crystal & space group & system & method & result \\
\hline
K2PtBr4 & P4/mmm & - & HSE06 hybrid DFT & theoretical bandgap energy 2.8 eV \\
LuPtSi2 & Immm & - & DFT (PBE) & E_f -0.9 eV atom⁻¹ \\
RbZnSb & P63/mmc & - & DFT (PBE) & theoretical minimum direct band gap 0.33 eV \\
Lu3TaNb2O12 & P1 & no spin & r2SCAN+rVV10 & D_calc 8.59 g/cc; E_coh per atom 7.32 eV atom⁻¹ \\
Ac2MgSiO6 & Fm-3m & - & r2SCAN meta-GGA & atomic volume 12 A^3/atom \\
BiHg3Se4Cl & P6_3mc & - & r2SCAN+D4 & theoretical bandgap energy 1.4 eV \\
Sc2IrPt2Ge2 & Pbam & no spin & r2SCAN meta-GGA & G-modulus 84 GPa; Young's modulus of elasticity 217 GPa \\
FeZn3 & Pm-3m & - & r2SCAN meta-GGA & D_calc 8.04 g/cc; decomposition energy ΔE_d (compound minus competing phases) 2 meV per atom; E_coh per atom 2.29 eV atom⁻¹; electronic DOS g(E_F) 0.35 per eV per atom \\
K3Ti2F9 & C2 & - & PBE0 & E_g^PBE0 3.87 eV \\
CsCuMnF5 & Imma & - & r2SCAN+U & theoretical minimum direct band gap 0.62 eV \\
Ag3AsI6 & R3 & - & r2SCAN meta-GGA & D_calc 4.97 g/cc; decomposition energy ΔE_d (compound minus competing phases) 29 meV per atom; E_coh per atom 2.14 eV atom⁻¹ \\
Pb2Mg5Se7 & R-3m & - & a fit to the RPA's screening (on r2SCAN's bands) & screening wave vector 1.20 Å⁻¹ \\